CaHf₇O₁₅ (calcium hafnium oxide) in P1̄, #2
functional: r²SCAN
energy above the hull (EAH): 64 meV per atom
cohesive energy E_c: 7.59 eV atom⁻¹
mass per unit volume: 9.36 g/cm3
E_form (SOC): -3.701 eV atom⁻¹

Mg2GaAl in P4/mmm
functional: r²SCAN
C11: 105 GPa
C12: 24.5 GPa
C13: 37.1 GPa
C33: 110 GPa
C44: 31.3 GPa
C66: 33.5 GPa

lithium aluminum disulfide (LiAlS₂) in Pna2₁, #33
functional: r²SCAN
lithium electric field gradient (V_zz): 0.031 ×10²¹ V/m²
Li quadrupolar asymmetry parameter η_Q: 0.72
Li quadrupolar coupling magnitude: 0.030 MHz
highest-frequency Li NQR line: 0.016 MHz
aluminum electric field gradient (V_zz): -0.168 ×10²¹ V/m²
Al quadrupolar asymmetry parameter η_Q: 0.43

Gd₃ONTe₂ in Pnma, #62
functional: r²SCAN
b-axis hole mass m_h,b: 0.17 m_0
hole mass along the a-axis: 4.9 m_0
c-axis hole effective mass: 8.5 m_0

Sr-La-Mg compound Sr₂LaMg₉ in R3̄m, #166
functional: r²SCAN
position of the reflectivity dip: 540 nm
R at the reflectance dip: 57 %

Sr-Ca-La-Au compound SrCa₂LaAu₄ in R3̄m, #166
functional: r²SCAN
ω_p: 4.61 eV
√⟨v_F²⟩: 5.85 ×10⁵ m/s
interconnect figure of merit ρλ: 14.4 ×10⁻¹⁶ Ω m²
min. plasma freq.: 4.43 eV
maximum plasma frequency: 4.69 eV
resistivity–mean free path product along the best axis: 13.8 ×10⁻¹⁶ Ω m²

RbTl₂CuCl₅ (rubidium thallium copper chloride) in I422, #97
functional: r²SCAN+U+rVV10
closest Cu–Cl contact distance: 2.25 angstrom
closest Tl–Cl contact distance: 3.11 angstrom
closest Rb–Cl contact distance: 3.32 angstrom

Mn-Fe-Ir compound MnFe₂Ir in P4/mmm, #123
functional: r²SCAN
spontaneous magnetization: 0.42 T
electron spin polarisation at ε_F: -66 %